Simulation summary

When ordered In$_{0.4}$Ga$_{0.6}$Sb (C2) is calculated with PBE, the elastic Debye temperature is 220.7 K. We ran PBE on PbSn (R$\bar{3}$m) and found that its density of states within about 0.2 eV of the Fermi level is 0.538 states/eV per atom, its mean Fermi velocity is 12.73 10⁵ m/s and its energy relative to the P2/c structure is -48.73 meV/atom. When BiTe (R$\bar{3}$m) ((0001) biaxial strain, ε = -0.5%) is calculated with vdW-DF-cx, the theoretical band gap is 0.00 eV. We ran r2SCAN on Ta$_{2}$NbN$_{3}$ (R32) ((10$\bar{1}$0) biaxial strain, ε = +0.8%) and found that its volume is 10.9 Å³ per atom. When NaBiTiSnO$_{6}$ (R3) (uniaxial strain ∥ [11$\bar{2}$0]: -1%) is calculated with PBEsol (remark: doubtful), the hole mass (harmonic mean over directions) is 1.515 m_e. We ran PET-OMat-S (machine-learned potential) on WVN$_{2}$ (Pmma) and found that its lowest optical phonon at the zone centre (negative if imaginary) is -42.44 cm⁻¹. We ran HSE06 on pyrochlore Y2Hf2O7 (Fd-3m) and found that its theoretical band gap is 4.94 eV. We ran r2SCAN on NbTi$_{3}$Si$_{2}$Ge$_{2}$ (Pmmm) (uniaxial strain ∥ [001]: +1.5%) and found that its volume is 15.7 Å³ per atom.